Computed values

Q: What does LDA give for Hf3SeS (Cmcm) (remark: doubtful: it includes the strain energy of another functional's geometry)?
A: The enthalpy of formation is -1.11 eV/atom.

Task: estimate the GGA-PBEsol result for TlKH2Cl4 (I422, #97).
Answer: static dielectric constant κ 13.9